First-principles data

| crystal | symmetry | case | functional | remark | result |
|---|---|---|---|---|---|
| D022 VAl3 | I4/mmm | partner: Mg(0001) | r2SCAN+rVV10 | - | W_ad on Mg(0001) (r²SCAN+rVV10) 1.82 J m⁻²; adhesion-to-cohesion ratio for contact with magnesium (0001) at the r²SCAN-rVV10 level 1.29; excess energy per unit area of the interface with magnesium (0001) at the r²SCAN+rVV10 level 0.79 J m⁻² |
| Ca1 Hf1 N2 | R-3m | - | GGA-PBEsol | - | G 139 GPa; modulus of elasticity in tension 333 GPa |
| 4H-SiC channel with an amorphous BaZrO3 dielectric | - | - | r2SCAN with hybrid band edges | a learned potential made the glass | barrier height for holes going from 4H-SiC to BaZrO3 1.98 eV |
| Fm-3m LiBr(100) on F-43m GaAs(110) | - | - | r2SCAN+rVV10 with HSE06 band edges | - | barrier height for holes going from LiBr to GaAs -2.70 eV; barrier height for electrons going from GaAs to LiBr 2.13 eV |
| O6 Sn1 Tl2 Zn1 | Ibca | - | r²SCAN | - | density 8.63 g/cm3; energy above the convex hull of competing phases 48 meV/atom; cohesive energy of the solid 3.79 eV/atom |
| baddeleyite-structured ZrO2(−111) with a Cr(110) overlayer | - | - | r2SCAN+rVV10 | this method failed a lab check: a work of adhesion's change between two substrates | separation work 2.08 J m⁻²; min(W_sep, 2γ_metal) 2.08 J m⁻²; Young contact angle θ_Y 110 ° |
| Ba5 Br1 Sb3 | P6_3/mcm | - | r2SCAN+rVV10 | - | energy released on reaction with solid magnesium 0.00 eV per Mg atom; mass of Mg taken up in step 1 relative to initial sample mass 0.0 % |
| GaAs0.5Sb0.5/In0.0625Al0.9375As0.4375Sb0.5625 on InP(001) | - | - | HSE06 + SOC | - | barrier height for electrons going from GaAs0.5Sb0.5 to In0.0625Al0.9375As0.4375Sb0.5625 0.402 eV; barrier height for holes going from GaAs0.5Sb0.5 to In0.0625Al0.9375As0.4375Sb0.5625 0.325 eV; calculated bandgap of GaAs0.5Sb0.5 0.741 eV; calculated bandgap of In0.0625Al0.9375As0.4375Sb0.5625 1.47 eV |